Q: What does DFT (LDA) give for monoclinic MgZnSSe (No. 6) (+1.6% equibiaxial strain in (001), other strain components zero)?
A: The strain energy is 4.995 meV per atom and the direction-averaged in-plane stress σ_ip (positive for tension) is 2.315 GPa.

Task: estimate the PET-MAD-S 1.6 (machine-learned potential) result for tetragonal Y₂ZrIr₃ (No. 123) ((001) plane strained biaxially by +1%).
Answer: strain energy 1.703 meV per atom and direction-averaged in-plane stress σ_ip (positive for tension) 1.352 GPa

Task: estimate the PET-OMAD-S (machine-learned potential) result for rhombohedral In₂Al₃N₃P₂ (No. 160) (-1.5% [0001] uniaxial strain).
Answer: strain energy 2.216 meV per atom and stress along the uniaxial loading direction (positive for tension) -3.080 GPa

Task: estimate the GAM result for tetragonal Cu₂CdGeTe₄ (No. 121) (+1% [001] uniaxial strain).
Answer: strain energy 0.254 meV per atom and stress along the uniaxial loading direction (positive for tension) 0.311 GPa

Q: What does MACE-MPA-0 (machine-learned potential) give for Sc3RuIr2Al3 (P-62m) (-1.2% uniaxial strain along [0001])?
A: The strain energy is 0.997 meV per atom and the stress along the uniaxial loading direction (positive for tension) is -1.650 GPa.

Q: What does SevenNet-0 (machine-learned potential) give for cubic Fe₃Si (triiron silicide) (No. 225) (-4.5% [111] uniaxial strain)?
A: The strain energy is 22.50 meV per atom and the stress along the uniaxial loading direction (positive for tension) is -15.86 GPa.

Q: What does PET-OMat-S (machine-learned potential) give for tetragonal ZrVCu₂Ga₄ (No. 99) (-1.5% [100] uniaxial strain)?
A: The strain energy is 0.925 meV per atom and the stress along the uniaxial loading direction (positive for tension) is -1.272 GPa.

Task: estimate the DFT-HSE06 result for hexagonal Fe₃Sn (No. 194) ((101̄0) plane strained biaxially by -0.5%) (remark: doubtful).
Answer: strain energy 0.525 meV per atom and direction-averaged in-plane stress σ_ip (positive for tension) -1.032 GPa